First-principles data

Task: estimate the DFT (PBEsol) result for Al₂PtCo (P2₁).
Answer: mean Pt–neighbor distance (13 nearest neighbors) 2.719 Å